Calculated properties

Calculations on a ferroelectric o-phase (Pca21) ZrO2 (001) layer between two grounded Mo (110) contacts (8 cation planes thick, bcc Mo strained to fit the film, abrupt single-domain model, polarization counted from cubic fluorite, with 1 O added for each outermost cation at its top interface, polarized away from the top interface) with r²SCAN+rVV10 (remark: not checked against measurements; an energy is sensitive to the k-mesh; includes any change in the interface's reconstruction) yield an excess-oxygen formation energy at the initially stoichiometric interface (uncorrected, chemical potential set by O2 at 0 K) of -4.02 eV per O added.